First-principles data

amorphous InGaZnO₄, O atom (bonded to 1 In, 1 Ga and 2 Zn; 2.76 Å from the defect) at an O vacancy (charge +2; the missing O was bonded to 1 In, 2 Ga and 1 Zn; nearest metals In at 2.3 Å, Zn at 2.3 Å, Ga at 2.4 Å, Ga at 2.7 Å and Ga at 2.9 Å) / LAK on r2SCAN geometries (remark: such values missed their lab check; a learned potential made the glass; includes a lasting rearrangement of the glass) / quadrupole coupling C_Q of ¹⁷O: 1.42 MHz